First-principles data

bare RuAl(110) surface, surface Al atom (bonded to 6 Ru and 4 Al, and to Cl of the adsorbate; level with the adsorbate-free surface's top heavy atom) beside reacted AlMe2Cl (split into C2H6Al (on Ru) and Cl (on Al and Ru)), coverage 1.00 per nm²; RPBE ΔSCF on r2SCAN+rVV10 geometries (remark: its lab check passed, but had no case like this; other products may be lower); binding energy offset of the aluminum 2p3/2 photoemission peak from the substrate's own peak 0.76 eV
amorphous Al₂O₃ surface at a coverage of 7.2 F atoms per nm², surface Al atom (bonded to 2 F and 3 O; 1.6 Å below the adsorbate-free surface's top heavy atom; one of 2 alike) beside reacted BCl3 (split into BCl2 (on O) and Cl (on Al)), coverage 0.90 per nm²; HSE06 ΔSCF on r2SCAN+rVV10 geometries (remark: its lab check passed, but had no case like this; one small patch, and a learned potential made the glass; the surface is metastable, as it has a lower form; other products may be lower); binding energy offset of the aluminum 2p3/2 photoemission peak from the substrate's own peak 0.78 eV
AlN(10-10) with one NH₂ on each surface Al atom and one H on each surface N atom, Al atom (in C4H10AlO; bonded to O and C, and to 2 N of the surface) of the adsorbed product of the step N-H* + AlMe2(OiPr) → N-AlMe(OiPr)* + CH4, coverage 1.08 per nm²; r2SCAN ΔSCF on r2SCAN+rVV10 geometries (remark: its lab check passed, but had no case like this; the product may have lower forms); binding energy offset of the aluminum 2p3/2 photoemission peak from the substrate's own peak 0.14 eV; Al 2p3/2 XPS shift due to initial-state effects, measured from the substrate's own peak -0.26 eV; final-state contribution to the Al 2p3/2 core-level shift relative to the substrate peak 0.40 eV
bare NiAl(110) surface, surface Al atom (bonded to 6 Ni and 4 Al, and to I of the adsorbate; level with the adsorbate-free surface's top heavy atom; one of 2 alike) beside reacted TiI4 (split into I3Ti (on Ni) and I (on Al and Ni)), coverage 1.08 per nm²; PBEsol ΔSCF on r2SCAN+rVV10 geometries (remark: its lab check passed, but had no case like this; other products may be lower); binding energy offset of the aluminum 2p3/2 photoemission peak from the substrate's own peak 0.23 eV